amorphous In-Ga-Zn-O (In:Ga:Zn = 1:1:2), Zn atom (bonded to 4 O; 3.42 Å from the defect) at an O vacancy (charge 0; the missing O was bonded to 2 Ga and 1 Zn; nearest metals Ga at 1.4 Å, Ga at 1.4 Å, Zn at 2.1 Å, In at 3.1 Å and Zn at 3.2 Å) by HSE06 on r2SCAN geometries (remark: such values missed their lab check; a learned potential made the glass) -> zinc-67 quadrupolar coupling C_Q -19.1 MHz
amorphous In-Zn oxide (In:Zn = 1:3), Zn atom (bonded to 3 O; to 4 O without the defect; 2.89 Å from the defect) at an O vacancy holding one H (charge -1; as H on metal; the missing O was bonded to 1 In and 3 Zn; nearest metals Zn at 1.5 Å, Zn at 1.7 Å, Zn at 1.8 Å, Zn at 2.6 Å and Zn at 2.9 Å) by r2SCAN meta-GGA (remark: such values missed their lab check; a learned potential made the glass; metals trap two of the electrons, and in HSE06 such forms are almost never as stable as charge +1) -> zinc-67 quadrupolar coupling C_Q 45.8 MHz, electric field gradient asymmetry parameter 0.60
InGaZnO4 in the amorphous state, Zn atom (bonded to 5 O; 2.72 Å from the defect) at interstitial H (charge -1; as H on metal; nearest metals Zn at 1.6 Å, Zn at 1.8 Å, Ga at 2.6 Å, Zn at 2.7 Å and In at 3.2 Å) by r2SCAN meta-GGA (remark: such values missed their lab check; a learned potential made the glass; usually not the lowest form at this charge; the sign means little, as η is near 1) -> zinc-67 quadrupolar coupling C_Q 18.3 MHz, electric field gradient asymmetry parameter 0.93
amorphous In-Zn oxide (In:Zn = 1:5), Zn atom (bonded to 5 O; 2.81 Å from the defect) (the lower in coupling of 2 such) at interstitial H (charge +1; as a hydroxyl; nearest metals Zn at 2.4 Å, In at 2.8 Å, Zn at 2.8 Å, Zn at 2.8 Å and In at 2.9 Å) by HSE06 on r2SCAN geometries (remark: such values missed their lab check; a learned potential made the glass; includes a lasting rearrangement of the glass) -> zinc-67 quadrupolar coupling C_Q 7.5 MHz
amorphous In-Ga-Zn-O (In:Ga:Zn = 4:2:3), Zn atom (bonded to 4 O; 2.85 Å from the defect) at an O vacancy (charge 0; the missing O was bonded to 3 In; nearest metals In at 1.5 Å, In at 2.1 Å, In at 2.5 Å, Zn at 2.8 Å and Zn at 3.3 Å) by HSE06 on r2SCAN geometries (remark: such values missed their lab check; a learned potential made the glass; the sign means little, as η is near 1) -> zinc-67 quadrupolar coupling C_Q -15.5 MHz
amorphous In-Ga-Zn oxide (In:Ga:Zn = 2:3:1), Zn atom (bonded to 4 O; 3.79 Å from the defect) at an O vacancy (charge 0; the missing O was bonded to 1 In and 2 Ga; nearest metals In at 1.4 Å, Ga at 2.0 Å, Ga at 2.5 Å, Zn at 3.5 Å and Ga at 3.5 Å) by r2SCAN meta-GGA (remark: such values missed their lab check; a learned potential made the glass) -> zinc-67 quadrupolar coupling C_Q 17.3 MHz, electric field gradient asymmetry parameter 0.41
amorphous In-Ga-Zn-O (In:Ga:Zn = 1:3:6), Zn atom (bonded to 5 O; 2.66 Å from the defect) at interstitial H (charge +1; as a hydroxyl; nearest metals Zn at 2.5 Å, Zn at 2.7 Å, In at 2.7 Å, Zn at 2.7 Å and Ga at 2.8 Å) by LAK on r2SCAN geometries (remark: such values missed their lab check; a learned potential made the glass; includes a lasting rearrangement of the glass) -> zinc-67 quadrupolar coupling C_Q -26.3 MHz
amorphous In-Ga-Zn oxide (In:Ga:Zn = 1:1:4), Zn atom (with a share of the trapped electrons; neighbours O at 1.94, 2.02 and 2.26 Å; nearest metal Ga at 2.62 Å; 1.51 Å from the defect) at an O vacancy (charge 0; the missing O was bonded to 1 In, 1 Ga and 1 Zn; nearest metals Ga at 1.4 Å, Zn at 1.5 Å, In at 2.8 Å, Ga at 3.3 Å and Zn at 3.5 Å) by HSE06 on r2SCAN geometries (remark: such values missed their lab check; a learned potential made the glass) -> zinc-67 quadrupolar coupling C_Q 25.7 MHz, electric field gradient asymmetry parameter 0.69
amorphous In-Ga-Zn-O (In:Ga:Zn = 3:2:1), Zn atom (bonded to 4 O; 3.24 Å from the defect) at interstitial H (charge +1; as a hydroxyl; nearest metals In at 2.6 Å, Ga at 2.6 Å, In at 2.8 Å, In at 3.1 Å and In at 3.1 Å) by r2SCAN meta-GGA (remark: such values missed their lab check; a learned potential made the glass; includes a lasting rearrangement of the glass) -> zinc-67 quadrupolar coupling C_Q 18.0 MHz, electric field gradient asymmetry parameter 0.56
a-GaZnO (Ga:Zn = 1:2), Zn atom (bonded to 4 O; 3.27 Å from the defect) at interstitial H (charge +1; as a hydroxyl; nearest metals Zn at 2.5 Å, Zn at 2.5 Å, Zn at 2.7 Å, Zn at 2.9 Å and Zn at 3.2 Å) by HSE06 on r2SCAN geometries (remark: such values missed their lab check; a learned potential made the glass; includes a lasting rearrangement of the glass) -> zinc-67 quadrupolar coupling C_Q -34.2 MHz
amorphous In-Ga-Zn oxide (In:Ga:Zn = 2:1:1), Zn atom (bonded to 4 O; 3.83 Å from the defect) at interstitial H (charge -1; as a hydroxyl; nearest metals In at 2.6 Å, In at 2.7 Å, Zn at 2.8 Å, Ga at 2.8 Å and Zn at 3.2 Å) by r2SCAN meta-GGA (remark: such values missed their lab check; a learned potential made the glass; it may ionize in a larger cell; metals trap two of the electrons, and in HSE06 such forms are almost never as stable as charge +1) -> zinc-67 quadrupolar coupling C_Q 24.2 MHz, electric field gradient asymmetry parameter 0.28
amorphous In-Ga-Zn-O (In:Ga:Zn = 2:2:1), Zn atom (bonded to 4 O; 3.61 Å from the defect) at interstitial H (charge -1; as a hydroxyl; nearest metals Ga at 2.3 Å, In at 2.4 Å, In at 2.4 Å, Zn at 2.5 Å and Ga at 2.5 Å) by r2SCAN meta-GGA (remark: such values missed their lab check; a learned potential made the glass; it may ionize in a larger cell; metals trap two of the electrons, and in HSE06 such forms are almost never as stable as charge +1) -> zinc-67 quadrupolar coupling C_Q 12.0 MHz, electric field gradient asymmetry parameter 0.38